DFT results

When Ir3Ge7-type Mo3Sb7 is calculated with revPBE+D3, the unit cell dimension a is 9.466 Å. Experimentally, it has a = 9.569 Å (Guinier X-ray powder diffraction).